First-principles data

- Ga3Al5As8 (Pmm2), neutral Ga vacancy (site 2 of 2), 64-atom cell, from the pure elements: HSE06 hybrid DFT (remark: doubtful: it includes the strain energy of another functional's geometry) formation energy 4.8 eV
- CdZn2SeTe2 (C222), neutral Li interstitial, 24-atom cell, from the pure elements: HSE06 hybrid DFT (remark: doubtful: it includes the strain energy of another functional's geometry) formation energy -0.1 eV
- SrCo2Zn3 (P6/mmm), V_Co^×, 36-site supercell, all Δμ = 0 relative to the elemental phases: vdW-DF2 (remark: doubtful: it includes the strain energy of another functional's geometry) formation energy -0.3 eV
- Rb5NaO2Te (P4/mmm), V_Rb^× (14-fold site), 36-site supercell, all Δμ = 0 relative to the elemental phases: MACE-MPA-0 (machine-learned potential) formation energy 1.2 eV
- VPtS4 (C2/m), Vac_Pt^×, 36-site supercell, all Δμ = 0 relative to the elemental phases: HSE06+D3(BJ) (remark: doubtful: it includes the strain energy of another functional's geometry) formation energy 4.0 eV
- Nb3SnS6 (P6322), neutral S-on-Sn antisite, 40-atom cell, from the pure elements: r2SCAN meta-GGA formation energy 2.2 eV
- In6AlSb7 (Imm2), Al_i^×, 28-site supercell, all Δμ = 0 relative to the elemental phases: DFT-LDA (remark: doubtful: it includes the strain energy of another functional's geometry) formation energy 1.5 eV
- ordered LaP0.8Sb0.2 (C2/m), V_La^× (next to 5 P and 1 Sb), 30-site supercell, all Δμ = 0 relative to the elemental phases: DFT (PBEsol) formation energy 6.7 eV
- InAl3As4 (I212121), neutral As vacancy (next to 4 Al), 32-atom cell, from the pure elements: HSE06 hybrid DFT (remark: doubtful: it includes the strain energy of another functional's geometry) formation energy 4.5 eV
- Hf2MoGa5 (I4/mmm), Ga_Mo^×, 32-site supercell, all Δμ = 0 relative to the elemental phases: r²SCAN+SOC (remark: doubtful: it includes the strain energy of another functional's geometry) formation energy -1.0 eV
- Ca2Rh3As (R-3m), As_Rh^×, 24-site supercell, all Δμ = 0 relative to the elemental phases: SevenNet-0 (machine-learned potential) formation energy -0.2 eV
- Y3Pd4Ga4 (C2/m), V_Pd^× (6-fold site), 33-site supercell, all Δμ = 0 relative to the elemental phases: r2SCAN meta-GGA formation energy 2.1 eV
- GaBAs2 (I-42d), neutral Ga interstitial, 64-atom cell, from the pure elements: r2SCAN meta-GGA (remark: doubtful) formation energy 5.0 eV
- La2ZrO5 (Cmcm), V_La^×, 32-site supercell, all Δμ = 0 relative to the elemental phases: DFT (PBEsol) formation energy 11.8 eV
- Ti6BP2 (P-62m), neutral H interstitial, 27-atom cell, from the pure elements: PET-MAD-S 1.6 (machine-learned potential) formation energy -0.2 eV
- Zr4IrPt (P4/mcc), Pt_i^×, 24-site supercell, all Δμ = 0 relative to the elemental phases: optPBE-vdW (remark: doubtful: it includes the strain energy of another functional's geometry) formation energy 0.8 eV
- In6NAs5 (Cm), neutral As vacancy (site 2 of 3), 36-atom cell, from the pure elements: DFT (PBEsol) formation energy 1.8 eV
- KNaTa2O6 (Amm2), V_Na^×, 40-site supercell, all Δμ = 0 relative to the elemental phases: r²SCAN+D3(BJ)-ATM formation energy 4.8 eV
- Ni6In2N (P4/mmm), N_i^×, 36-site supercell, all Δμ = 0 relative to the elemental phases: r2SCAN meta-GGA formation energy 2.4 eV
- Ti8N3O (C2/m), Ti_i^×, 36-site supercell, all Δμ = 0 relative to the elemental phases: DFT (PBEsol) formation energy 4.8 eV
- Ti4V2C3N3 (P4mm), Vac_V^× (next to 5 C and 1 N), 48-site supercell, all Δμ = 0 relative to the elemental phases: MACE-MPA-0 (machine-learned potential) formation energy 5.1 eV
- WPt14Pd (P4/mmm), V_Pt^× (site 5 of 5), 32-site supercell, all Δμ = 0 relative to the elemental phases: HSE06 hybrid DFT (remark: doubtful: it includes the strain energy of another functional's geometry) formation energy 1.3 eV
- Ta3Ru2Al (P4/mmm), neutral Al vacancy, 24-atom cell, from the pure elements: PET-OMat-S (machine-learned potential) formation energy 2.8 eV
- MgCu2SnSe4 (I-42m), V_Sn^×, 32-site supercell, all Δμ = 0 relative to the elemental phases: SOGGA (remark: doubtful: it includes the strain energy of another functional's geometry) formation energy 3.5 eV
- Hg2NiTeO6 (R-3), V_O^×, 40-site supercell, all Δμ = 0 relative to the elemental phases: r2SCAN meta-GGA (remark: not the ground state) formation energy 2.5 eV
- Cu2RhSe4 (P2/m), V_Se^× (next to 2 Cu, 1 Rh and 1 Se), 28-site supercell, all Δμ = 0 relative to the elemental phases: PET-OMat-S (machine-learned potential) formation energy 2.0 eV
- LiRaAgAs2 (I-4m2), V_Ra^×, 25-site supercell, all Δμ = 0 relative to the elemental phases: MS-B86bl (remark: doubtful: it includes the strain energy of another functional's geometry) formation energy 3.0 eV
- MnRh5Se8 (I-4m2), H_i^×, 28-site supercell, all Δμ = 0 relative to the elemental phases: PET-OMat-S (machine-learned potential) formation energy -0.1 eV
- LaPSe (Pnma), V_La^×, 24-site supercell, all Δμ = 0 relative to the elemental phases: r2SCAN meta-GGA formation energy 7.5 eV
- Y8GaTe4S3 (R-3m), V_Y^× (3-fold site), 32-site supercell, all Δμ = 0 relative to the elemental phases: r2SCAN meta-GGA formation energy 1.3 eV
- NaCd2GaO4 (I-42m), V_Na^×, 40-site supercell, all Δμ = 0 relative to the elemental phases: optPBE-vdW (remark: doubtful: it includes the strain energy of another functional's geometry) formation energy 4.3 eV
- matlockite-type calcium hydride chloride, V_Ca^×, 48-site supercell, all Δμ = 0 relative to the elemental phases: r2SCAN meta-GGA formation energy 8.4 eV